{"compound": "Ga2S3", "space_group": "Cm, No. 8", "method": "r²SCAN and r²SCAN+rVV10", "static permittivity": 8, "experiment": "Ga2S3 (γ, F-43m): static permittivity = 7.5 (298 K, infrared reflectivity)"}
{"compound": "Ba3CaRu2O9", "space_group": "P6_3/mmc, No. 194", "method": "r²SCAN and HSE06", "remark": "has imaginary modes", "static permittivity": 24}
{"compound": "rhombohedral perovskite BiAlO3", "method": "r2SCAN", "static permittivity": 48, "experiment": "static permittivity = 94.2 (rhombohedral, ceramic, 298 K)"}
{"compound": "NaLi2Sb", "space_group": "Fm-3m, No. 225", "method": "r2SCAN", "static permittivity": 15}